DFT results

Formula; System; Functional; Remark; Mean H-O ICOHP (added H bonded to 1 O) [eV]; Mean H-O bond order ICOBI (added H bonded to 1 O)
HCl-exposed hydroxylated m-ZrO2(-111) (starting surface 4.5 bridging OH/nm², HCl uptake 1.5 per nm²); 1.33 nm² cell; r²SCAN+rVV10; "a rebuilt layer, which a real surface needn't reach; from a provisional projection"; -8.78; 0.71
initially clean bixbyite Y2O3(111) after adsorption of 4.6 HF/nm²; 1.94 nm² cell; r²SCAN+rVV10; "a rebuilt layer, which a real surface needn't reach; from a provisional projection"; -9.37; 0.83
initially bare bixbyite In2O3(111), after adsorbing 5.1 HCl per nm²; 1.78 nm² cell; r²SCAN+rVV10; "a rebuilt layer, which a real surface needn't reach; from a provisional projection"; -9.01; 0.76
amorphous HfO2 with 2.5 HCl nm⁻² adsorbed on the clean surface; 1.20 nm² cell; r²SCAN+rVV10; "a rebuilt layer, which a real surface needn't reach; from a provisional projection; one patch of a glass that a learned potential made"; -9.17; 0.77
a rearranged form of amorphous SiO2 with OH, after adsorbing 4.1 HCl per nm²; 1.45 nm² cell; r²SCAN+rVV10; "a rebuilt layer, which a real surface needn't reach; from a provisional projection; one patch of a glass that a learned potential made"; -8.70; 0.69
initially bare rutile TiO2(110), after adsorbing 7.8 HCl per nm²; 1.15 nm² cell; r²SCAN+rVV10; "a rebuilt layer, which a real surface needn't reach; from a provisional projection; sensitive to the slab's thickness"; -8.65; 0.68
fluorinated α-Al2O3(0001) with 15.3×10¹⁴ bridging F/cm², after adsorbing 2.9×10¹⁴ HF/cm²; 1.37 nm² cell; r²SCAN+rVV10; "a rebuilt layer, which a real surface needn't reach; from a provisional projection"; -9.11; 0.74
initially bare amorphous InGaZnO4, after adsorbing 15.5 H per nm²; 1.16 nm² cell; r²SCAN+rVV10; "a rebuilt layer, which a real surface needn't reach; electrons probably enter the slab's conduction band, so it's sensitive to the cell and method; from a provisional projection; one patch of a glass that a learned potential made"; -9.25; 0.74
fluorinated (110) face of rutile-phase SnO2 with, per square nanometer, 4.7 terminal and 4.7 bridging fluorine atoms and an additional 3.1 adsorbed HF; 1.29 nm² cell; r²SCAN+rVV10; "a rebuilt layer, which a real surface needn't reach; from a provisional projection; sensitive to the slab's thickness"; -9.13; 0.74